Calculated properties

Sn2GeSiO8 in Pm; WC (remark: doubtful: it includes the strain energy of another functional's geometry); ΔEf: -1.9 eV per atom
Al2PAs in R3m; DFT-LDA (remark: doubtful: it includes the strain energy of another functional's geometry); ΔEf: -0.5 eV per atom
ScGaO3 in R3c, (11-20) surface plane, 7.7 Å thin film; r2SCAN meta-GGA (remark: doubtful: it includes the strain energy of another functional's geometry); E_surf: 1.5 J/m2
MoPI in P6_3mc, nanosheet, layer count 1; PBE+D3(BJ) (remark: doubtful); density of states within about 0.2 eV of the Fermi energy: 0.530 states/eV per atom
CoNiSi in Pnma, (010) surface plane, 5.5 Å thin film; GGA-PBEsol; electron work function: 5.0 eV
rock-salt tin selenide in Fm-3m, (110) surface plane, 8.4 Å thin film; HSE06 hybrid DFT; computed Eg (direct): 1.150 eV; vs expt.: bulk SnSe (orthorhombic, Pnma): smallest direct gap = 1.2 eV (300 K)
Si2CGe in P3m1, (11-20) surface plane, 3.4 Å thin film; GGA-PBE; density of states within about 0.2 eV of the Fermi energy: 0.105 states/eV per atom
rutile molybdenum dioxide, O(i)^{×}, O-rich limit, 24-atom supercell; revPBE (remark: doubtful: it includes the strain energy of another functional's geometry); ΔEf: 0.6 eV
Sb2Se2Te in R-3m, sheet, 2 layers; DFT-LDA; computed electronic band gap: 0.4 eV
ScAuGe in P4/nmm, (100) surface plane, 11.9 Å thin film; GGA-PBEsol; electron work function: 3.8 eV
MgZn2O3 in Cm, Cu(Mg) (site 1 of 2), 1/6 substitution; GGA-PBEsol; cell parameter a: 11.74 Å; unit-cell edge length b: 3.259 Å; c lattice constant: 7.633 Å; mean dopant-site bond length (CN = 4): 1.981 Å; change in average atomic volume: -0.144 %
PbGeO3 in C2/m, (001) surface, 6.7 Å film; GGA-PBEsol; E_vac − E_VBM: 5.8 eV
PtNiGe2 in P2_1/m; GGA-PBEsol; computed electronic band gap: 0.0 eV
PbGe3 in P3m1, (11-20) surface plane, 4.2 Å thin film; GGA-PBEsol; E_vac − E_VBM: 4.7 eV
Cu2Al3 in C2/m, (010) surface, 13.1 Å film; GGA-PBEsol; average nearest-neighbor distance: 2.516 Å; film thickness measured between the outermost atomic centers: 12.20 Å; shortest interatomic distance d_min: 2.460 Å
iron(II,III) oxide (Fe3O4) in I4_1/amd; r2SCAN meta-GGA; density of states within about 0.4 eV of the Fermi energy: 0.533 states/eV per atom; degree of spin polarisation around EF: -63.74 %; largest atomic spin magnetic moment: 3.825 μ_B; vs expt.: Fe3O4 (Fd-3m): ordered moment = 3.6 μB (single crystal, for Fe, 298 K, B (octahedral) site, possibly 1.2% Ti, room temperature uncertain)
In2GaAs2Sb in P3m1, Si(As) (next to 4 In), 1/8 substitution; SCAN; density of states within about 0.4 eV of the Fermi energy: 0.138 states/eV per atom
InGa2Al2As5 in I-4m2, (100) surface plane, 8.1 Å thin film; PET-OMAD-S (machine-learned potential); E_surf: 0.7 J/m2
Al6P5N in P31m, V(P)^{×} (site 2 of 2), 36-atom host supercell; HSE06 hybrid DFT (remark: doubtful); total magnetic moment per cell: 1 μ_B
In2PAs in P-4m2, neutral In interstitial, 32-atom cell, from the pure elements; r2SCAN meta-GGA (remark: doubtful: it includes the strain energy of another functional's geometry); ΔEf: 3.1 eV
Rb4HCl3 in P4/mmm, F(Cl) (site 1 of 2), 1/12 substitution; HSE06 hybrid DFT; computed widest band gap in the vicinity of the Fermi level: 4.328 eV; computed occupied-unoccupied gap: 4.328 eV
RhPt in P4/mmm, (110) surface plane, 5.8 Å thin film; GGA-PBEsol; density of states within about 0.2 eV of the Fermi energy: 1.806 states/eV per atom
AlI3O9 in P6_3; r2SCAN meta-GGA (remark: doubtful); ΔEf: -0.9 eV per atom
Si6CN7 in P3, far configuration; PBEsol0 (remark: doubtful: the moment doesn't fit the electron count, so bands are partly filled on this k-mesh); computed widest band gap in the vicinity of the Fermi level: 3.016 eV; computed occupied-unoccupied gap: 0.000 eV; total magnetic moment per cell: 1 μ_B; largest atomic spin magnetic moment: 0.384 μ_B